Crystal & Case & Method & Remark & Barrier to hop into a neighbouring Ni vacancy [eV] \\
\hline
Sb on Ni's site in amorphous Ni50Ta50 & mean over sites & r2SCAN & not checked against measurements; a learned potential made the glass; some hops end in hardly any well; only 2 sites gave a value; sites were chosen for an easy hop of the host's atom & 1.40 \\